1. Cl-doped Rh(100) (one substitutional dopant, site 3.7 Å below the surface): BEEF-vdW on rescaled rev-vdW-DF2 geometries (remark: the same calculation in rev-vdW-DF2 missed its lab check on pure metals) substitution energy (Cl taken from gaseous HCl minus ½ H2, Rh returned to solid Rh) 3.47 eV
2. H-terminated diamond(111) (one H per surface C atom), band of the bend of CH bonded to three C (mixed with the motion of the slab's own bonds; 32 modes per cell), 0.9 nm² cell: rev-vdW-DF2 (remark: not checked against measurements) infrared intensity (per cell, field normal to the surface) 0.0 km/mol
3. hydrogen-covered silicon (001) 2×1 surface, reaction AsH3(g) + H* → AsH2* + H2(g) (exchange with a surface group; the two bonds swap partners) at a surface Ge atom next to Ge, 2.36 nm² cell: HSE06-D3(BJ)//r²SCAN+rVV10 (remark: not checked against measurements) activation barrier (from the adsorbed state) 1.96 eV, transition-state energy (relative to the separated reactants) 1.66 eV, reverse barrier (from the adsorbed products) 2.30 eV, overall barrier (largest rise from any state to a later one, desorption included) 1.96 eV
4. H-terminated Si(110) (one H per surface Si atom), etch step (*Si)(*SiH)2SiF + HCl(g) → (*Si)(*SiH)SiClF + *SiH2 (HCl breaking the Si-Si chain bond), 1.25 nm² cell: r²SCAN+rVV10 (remark: its k-points omit Γ, so the gap may be too wide) highest occupied level of the slab (before the step, relative to vacuum) -5.45 eV, lowest unoccupied level of the slab (before the step, relative to vacuum) -3.37 eV
5. hydroxylated α-Al2O3(0001), with 15.3 bridging OH per nm², reaction O-H* + AlMe2Cl → O-AlMeCl* + CH4 (first ligand exchange), 1.37 nm² cell: HSE06-D3(BJ)//r²SCAN+rVV10 (remark: not checked against measurements) adsorption energy before reaction (negative if bound) -2.13 eV, reaction energy (from the separated reactants to the separated products) -2.73 eV, reaction energy (from the separated reactants to the separated products, at the best site found) -3.14 eV, reaction energy (from the separated reactants to the adsorbed products, before desorption) -2.96 eV, desorption energy of the gaseous product 0.23 eV
6. gaseous NiCp2, name: bis(cyclopentadienyl)nickel: ωB97M-V//ωB97X-D3(BJ) (remark: may be wrong, to judge by measurements) vertical ionization energy 6.92 eV
7. pair of neutral Ti and Au atoms in vacuum, lowest electronic state found, positive if the Au end is positive: scalar-relativistic r²SCAN dipole moment (0.7 Å apart) -3.19 D, dipole moment (0.8 Å apart) -2.83 D, dipole moment (0.9 Å apart) -3.03 D, dipole moment (1 Å apart) -3.49 D, dipole moment (1.1 Å apart) -3.97 D, dipole moment (1.2 Å apart) -4.36 D
8. reaction MoCp(CO)(NO)* → MoCp(CO)* + NO* on Mo(111): RPBE//rev-vdW-DF2 (remark: the saddle has no imaginary mode on a rigid slab) activation barrier from the adsorbed reactant 0.61 eV